amorphous In-Ga-Zn-O (In:Ga:Zn = 1:2:1), O atom (bonded to 3 In; 3.12 Å from the defect) at an O vacancy holding two H (charge 0; as two H on metals; the missing O was bonded to 2 In, 1 Ga and 1 Zn; nearest metals Zn at 2.1 Å, In at 2.2 Å, Ga at 2.3 Å, In at 2.4 Å and In at 3.3 Å) by LAK on r²SCAN geometries (remark: such values missed their lab check; a learned potential made the glass) -> quadrupole coupling C_Q of ¹⁷O 4.39 MHz
amorphous ternary oxide containing gallium and zinc in a mole ratio of 1 to 1, O atom (bonded to 2 Ga and 2 Zn; 3.12 Å from the defect) (the lower in coupling of 2 such) at an O vacancy holding two H (charge 0; as two H on metals; the missing O was bonded to 2 Ga and 1 Zn; nearest metals Ga at 1.8 Å, Ga at 1.9 Å, Zn at 2.4 Å, Zn at 2.6 Å and Ga at 3.4 Å) by DFT-r2SCAN (remark: such values missed their lab check; a learned potential made the glass; includes a lasting rearrangement of the glass; the sign means little, as η is near 1) -> quadrupole coupling C_Q of ¹⁷O -2.92 MHz, field-gradient asymmetry η 0.92
amorphous ternary oxide containing indium and gallium in a mole ratio of 2 to 1, O atom (bonded to 3 In and 1 Ga at 1.88 to 2.42 Å), pristine structure from quench run 6 by HSE06 on r²SCAN geometries (remark: such values missed their lab check; a learned potential made the glass) -> quadrupole coupling C_Q of ¹⁷O 2.44 MHz
amorphous In-Ga-Zn-O (In:Ga:Zn = 10:1:1), O atom (bonded to 3 In; 3.71 Å from the defect) at interstitial H (charge -1; as a hydroxyl; nearest metals In at 2.3 Å, Zn at 2.4 Å, In at 2.5 Å, In at 2.7 Å and In at 2.9 Å) by HSE06 on r²SCAN geometries (remark: such values missed their lab check; a learned potential made the glass; it may ionize in a larger cell; metals trap two of the electrons, and in HSE06 such forms are almost never as stable as charge +1; includes a lasting rearrangement of the glass) -> quadrupole coupling C_Q of ¹⁷O 4.76 MHz
amorphous ternary oxide containing gallium and zinc in a mole ratio of 1 to 5, O atom (bonded to 1 Ga and 3 Zn; 3.50 Å from the defect) at interstitial H (charge -1; as a hydroxyl; nearest metals Zn at 2.5 Å, Zn at 2.5 Å, Zn at 2.8 Å, Zn at 2.9 Å and Ga at 3.0 Å) by LAK on r²SCAN geometries (remark: such values missed their lab check; a learned potential made the glass; metals trap two of the electrons, and in HSE06 such forms are almost never as stable as charge +1; includes a lasting rearrangement of the glass) -> quadrupole coupling C_Q of ¹⁷O 2.94 MHz
amorphous In-Ga-Zn-O (In:Ga:Zn = 2:3:1), O atom (bonded to 2 In and 1 Ga; 3.56 Å from the defect) at interstitial H (charge -1; as H on metal; nearest metals Zn at 1.7 Å, Ga at 2.0 Å, In at 2.2 Å, In at 2.3 Å and Zn at 2.9 Å) by DFT-r2SCAN (remark: such values missed their lab check; a learned potential made the glass; usually not the lowest form at this charge) -> quadrupole coupling C_Q of ¹⁷O 3.68 MHz, field-gradient asymmetry η 0.26
amorphous In-Ga-Zn oxide (In:Ga:Zn = 3:2:1), O atom (neighbours Ga at 2.08 Å (which has 4 O), In at 2.09 Å (5 O), In at 2.14 Å (5 O), In at 2.50 Å (6 O); 2.47 Å from the defect) at an O vacancy (charge +2; the missing O was bonded to 1 In, 1 Ga and 1 Zn; nearest metals Ga at 2.2 Å, In at 2.5 Å, Zn at 2.6 Å, In at 3.1 Å and Ga at 3.5 Å) by HSE06 on r²SCAN geometries (remark: such values missed their lab check; a learned potential made the glass) -> quadrupole coupling C_Q of ¹⁷O 3.95 MHz, field-gradient asymmetry η 0.30
amorphous In-Ga-Zn-O (In:Ga:Zn = 1:3:2), O atom (bonded to 1 In and 2 Ga; to 2 In and 2 Ga without the defect; 2.58 Å from the defect) at an O vacancy (charge +2; the missing O was bonded to 1 In, 2 Ga and 1 Zn; nearest metals In at 2.0 Å, Ga at 2.3 Å, Zn at 2.4 Å, Ga at 2.4 Å and In at 2.7 Å) by HSE06 on r²SCAN geometries (remark: such values missed their lab check; a learned potential made the glass; includes a lasting rearrangement of the glass) -> quadrupole coupling C_Q of ¹⁷O -3.73 MHz
amorphous ternary oxide containing gallium and zinc in a mole ratio of 5 to 1, O atom (bonded to 4 Ga at 1.87 to 2.11 Å), pristine structure from quench run 5 by HSE06 on r²SCAN geometries (remark: such values missed their lab check; a learned potential made the glass) -> quadrupole coupling C_Q of ¹⁷O 2.75 MHz
Ga$_{2}$O$_{3}$ (amorphous), O atom (bonded to 3 Ga; 2.89 Å from the defect) at an O vacancy (charge +2; the missing O was bonded to 3 Ga; nearest metals Ga at 2.3 Å, Ga at 2.3 Å, Ga at 2.5 Å, Ga at 3.1 Å and Ga at 3.1 Å) by DFT-r2SCAN (remark: such values missed their lab check; a learned potential made the glass) -> quadrupole coupling C_Q of ¹⁷O 5.73 MHz, field-gradient asymmetry η 0.51
amorphous ternary oxide containing indium and gallium in a mole ratio of 1 to 1, O atom (bonded to 1 In and 2 Ga; to 2 In and 1 Ga without the defect; 1.44 Å from the defect) at an O vacancy (charge +2; the missing O was bonded to 1 In and 2 Ga; nearest metals Ga at 1.9 Å, Ga at 2.1 Å, In at 2.4 Å, In at 3.4 Å and In at 3.6 Å) by DFT-r2SCAN (remark: such values missed their lab check; a learned potential made the glass) -> quadrupole coupling C_Q of ¹⁷O 5.35 MHz, field-gradient asymmetry η 0.26
amorphous In-Ga-Zn-O (In:Ga:Zn = 5:1:3), O atom (bonded to 3 In and 1 Ga at 1.88 to 2.49 Å), pristine structure from quench run 5 by HSE06 on r²SCAN geometries (remark: such values missed their lab check; a learned potential made the glass) -> quadrupole coupling C_Q of ¹⁷O 2.64 MHz
amorphous ternary oxide containing gallium and zinc in a mole ratio of 1 to 2, O atom (bonded to 1 Ga and 3 Zn; 3.75 Å from the defect) at interstitial H (charge -1; as a hydroxyl; nearest metals Zn at 2.4 Å, Zn at 2.4 Å, Zn at 2.7 Å, Zn at 2.9 Å and Ga at 3.3 Å) by HSE06 on r²SCAN geometries (remark: such values missed their lab check; a learned potential made the glass; metals trap two of the electrons, and in HSE06 such forms are almost never as stable as charge +1; includes a lasting rearrangement of the glass; the sign means little, as η is near 1) -> quadrupole coupling C_Q of ¹⁷O -2.78 MHz
amorphous In-Zn oxide (In:Zn = 2:1), O atom (bonded to 3 In and 1 Zn; 3.42 Å from the defect) at interstitial H (charge -1; as H on metal; nearest metals Zn at 1.7 Å, In at 1.9 Å, Zn at 2.8 Å, Zn at 3.0 Å and Zn at 3.4 Å) by DFT-r2SCAN (remark: such values missed their lab check; a learned potential made the glass; usually not the lowest form at this charge; includes a lasting rearrangement of the glass; the sign means little, as η is near 1) -> quadrupole coupling C_Q of ¹⁷O 2.70 MHz, field-gradient asymmetry η 0.94
amorphous ternary oxide containing indium and zinc in a mole ratio of 1 to 1, O atom (bonded to 1 In and 3 Zn; 2.70 Å from the defect) at an O vacancy holding one H (charge +1; as H on metal; the missing O was bonded to 1 In and 3 Zn; nearest metals Zn at 2.0 Å, In at 2.2 Å, Zn at 2.3 Å, In at 3.0 Å and Zn at 3.1 Å) by DFT-r2SCAN (remark: such values missed their lab check; a learned potential made the glass; includes a lasting rearrangement of the glass; the sign means little, as η is near 1) -> quadrupole coupling C_Q of ¹⁷O -2.58 MHz, field-gradient asymmetry η 0.91
amorphous In-Ga-Zn-O (In:Ga:Zn = 2:1:1), O atom (bonded to 1 In, 2 Ga and 1 Zn; 3.44 Å from the defect) at an O vacancy with one H 3.1 Å away (charge -1; as H on metal; the missing O was bonded to 1 Ga and 2 Zn; the metals nearest to the vacant site are Zn at 1.6 Å, Ga at 1.6 Å, Zn at 2.2 Å, Zn at 2.6 Å and In at 3.3 Å) by LAK on r²SCAN geometries (remark: such values missed their lab check; a learned potential made the glass; the structure isn't a minimum in HSE06; it may ionize in a larger cell; metals trap two of the electrons, and in HSE06 such forms are almost never as stable as charge +1; the sign means little, as η is near 1) -> quadrupole coupling C_Q of ¹⁷O 3.66 MHz
amorphous In-Zn oxide (In:Zn = 5:1), O atom (bonded to 4 In at 2.17 to 2.24 Å), defect-free, quenched sample 3 by HSE06 on r²SCAN geometries (remark: such values missed their lab check; a learned potential made the glass) -> quadrupole coupling C_Q of ¹⁷O 1.66 MHz
amorphous ternary oxide containing indium and zinc in a mole ratio of 1 to 3, O atom (bonded to 2 In and 2 Zn; 3.14 Å from the defect) at an O vacancy (charge 0; the missing O was bonded to 1 In and 3 Zn; nearest metals Zn at 1.8 Å, Zn at 1.9 Å, In at 2.2 Å, Zn at 2.8 Å and Zn at 3.4 Å) by DFT-r2SCAN (remark: such values missed their lab check; a learned potential made the glass; the sign means little, as η is near 1) -> quadrupole coupling C_Q of ¹⁷O 1.06 MHz, field-gradient asymmetry η 0.97
amorphous In-Ga-Zn-O (In:Ga:Zn = 1:4:1), O atom (bonded to 2 In and 1 Ga; 2.52 Å from the defect) at an O vacancy (charge +2; the missing O was bonded to 1 In and 2 Ga; nearest metals In at 1.8 Å, Ga at 2.2 Å, Ga at 2.5 Å, In at 3.2 Å and Ga at 3.5 Å) by DFT-r2SCAN (remark: such values missed their lab check; a learned potential made the glass; includes a lasting rearrangement of the glass) -> quadrupole coupling C_Q of ¹⁷O 6.86 MHz, field-gradient asymmetry η 0.45
amorphous In-Ga-Zn-O (In:Ga:Zn = 1:3:6), O atom (bonded to 3 Ga; to 3 Ga and 1 Zn without the defect; 2.32 Å from the defect) at an O vacancy holding one H (charge +1; as H on metal; the missing O was bonded to 1 Ga and 3 Zn; nearest metals Zn at 1.6 Å, Ga at 2.3 Å, Zn at 2.5 Å, Ga at 3.0 Å and Zn at 3.2 Å) by LAK on r²SCAN geometries (remark: such values missed their lab check; a learned potential made the glass) -> quadrupole coupling C_Q of ¹⁷O 5.53 MHz
amorphous ternary oxide containing indium and zinc in a mole ratio of 1 to 5, O atom (bonded to 1 In and 3 Zn at 1.95 to 2.05 Å), pristine structure from quench run 6 by HSE06 on r²SCAN geometries (remark: such values missed their lab check; a learned potential made the glass) -> quadrupole coupling C_Q of ¹⁷O -3.71 MHz
amorphous ternary oxide containing indium and zinc in a mole ratio of 1 to 2, O atom (bonded to 4 Zn at 1.95 to 2.12 Å), pristine structure from quench run 7 by DFT-r2SCAN (remark: such values missed their lab check; a learned potential made the glass) -> quadrupole coupling C_Q of ¹⁷O 4.57 MHz, field-gradient asymmetry η 0.12
amorphous ternary oxide containing indium and gallium in a mole ratio of 1 to 2, O atom (bonded to 1 In and 2 Ga; 3.53 Å from the defect) at an O vacancy (charge +2; the missing O was bonded to 1 In and 2 Ga; nearest metals Ga at 2.0 Å, Ga at 2.3 Å, In at 2.5 Å, Ga at 2.9 Å and Ga at 3.1 Å) by DFT-r2SCAN (remark: such values missed their lab check; a learned potential made the glass) -> quadrupole coupling C_Q of ¹⁷O 4.51 MHz, field-gradient asymmetry η 0.28
low-density non-crystalline InGaZnO$_{4}$ (mass density 5.24 g/cm³), O atom (bonded to 2 Ga and 1 Zn; 3.34 Å from the defect) at an O vacancy holding one H (charge -1; as H on metal; the missing O was bonded to 2 In and 1 Zn; nearest metals In at 1.5 Å, In at 1.8 Å, Zn at 2.1 Å, Ga at 3.3 Å and Zn at 3.5 Å) by LAK on r²SCAN geometries (remark: such values missed their lab check; a learned potential made the glass; it may ionize in a larger cell; metals trap two of the electrons, and in HSE06 such forms are almost never as stable as charge +1) -> quadrupole coupling C_Q of ¹⁷O 4.55 MHz
amorphous In-Ga-Zn-O (In:Ga:Zn = 3:1:2), O atom (bonded to 3 In and 1 Ga; 3.52 Å from the defect) at interstitial H (charge -1; as H on metal; nearest metals Zn at 1.7 Å, In at 1.9 Å, In at 2.2 Å, In at 2.8 Å and In at 3.2 Å) by DFT-r2SCAN (remark: such values missed their lab check; a learned potential made the glass; usually not the lowest form at this charge) -> quadrupole coupling C_Q of ¹⁷O 4.42 MHz, field-gradient asymmetry η 0.16
amorphous ternary oxide containing indium and gallium in a mole ratio of 3 to 1, O atom (bonded to 2 In and 1 Ga; 2.67 Å from the defect) at interstitial H (charge -1; as H on metal; nearest metals In at 1.8 Å, Ga at 2.1 Å, In at 2.7 Å, In at 2.9 Å and In at 3.3 Å) by DFT-r2SCAN (remark: such values missed their lab check; a learned potential made the glass; usually not the lowest form at this charge) -> quadrupole coupling C_Q of ¹⁷O 4.86 MHz, field-gradient asymmetry η 0.34
amorphous Ga-Zn oxide (Ga:Zn = 2:1), O atom (neighbours Zn at 1.86 Å (which has 3 O), Ga at 1.90 Å (4 O), Ga at 1.90 Å (4 O); 3.92 Å from the defect) at an O vacancy (charge +2; the missing O was bonded to 2 Ga and 1 Zn; nearest metals Ga at 2.0 Å, Ga at 2.3 Å, Zn at 2.5 Å, Ga at 3.1 Å and Ga at 3.4 Å) by DFT-r2SCAN (remark: such values missed their lab check; a learned potential made the glass; includes a lasting rearrangement of the glass) -> quadrupole coupling C_Q of ¹⁷O 4.92 MHz, field-gradient asymmetry η 0.36
amorphous In-Ga-Zn-O (In:Ga:Zn = 1:1:4), O atom (bonded to 4 Zn; 3.10 Å from the defect) at an O vacancy holding one H (charge +1; as H on metal; the missing O was bonded to 1 In and 2 Zn; nearest metals Zn at 1.7 Å, Zn at 1.7 Å, Zn at 2.8 Å, In at 3.0 Å and In at 3.3 Å) by HSE06 on r²SCAN geometries (remark: such values missed their lab check; a learned potential made the glass; includes a lasting rearrangement of the glass) -> quadrupole coupling C_Q of ¹⁷O -0.97 MHz
In$_{2}$O$_{3}$ (amorphous), O atom (bonded to 4 In; 3.67 Å from the defect) at interstitial H (charge -1; as H on metal; nearest metals In at 1.9 Å, In at 2.0 Å, In at 2.8 Å, In at 3.3 Å and In at 3.6 Å) by HSE06 on r²SCAN geometries (remark: such values missed their lab check; a learned potential made the glass; usually not the lowest form at this charge; the sign means little, as η is near 1) -> quadrupole coupling C_Q of ¹⁷O -1.30 MHz
amorphous In-Ga-Zn-O (In:Ga:Zn = 4:1:1), O atom (bonded to 3 In and 1 Zn; 3.18 Å from the defect) at interstitial H (charge -1; as a hydroxyl; nearest metals In at 2.6 Å, In at 2.7 Å, In at 2.7 Å, In at 3.0 Å and In at 3.1 Å) by DFT-r2SCAN (remark: such values missed their lab check; a learned potential made the glass; it may ionize in a larger cell; metals trap two of the electrons, and in HSE06 such forms are almost never as stable as charge +1) -> quadrupole coupling C_Q of ¹⁷O 2.43 MHz, field-gradient asymmetry η 0.44
amorphous ternary oxide containing indium and gallium in a mole ratio of 1 to 5, O atom (bonded to 1 In and 2 Ga at 1.86 to 2.08 Å), pristine structure from quench run 4 by DFT-r2SCAN (remark: such values missed their lab check; a learned potential made the glass) -> quadrupole coupling C_Q of ¹⁷O 5.21 MHz, field-gradient asymmetry η 0.61